Simulation summary

r2SCAN+rVV10 gives an atomic Cl adsorbate on a bare monoclinic HfO$_{2}$($\bar{1}$11) slab (coverage 0.76 per nm²) a shortest bond from adsorbate Cl to surface Hf of 2.53 angstrom.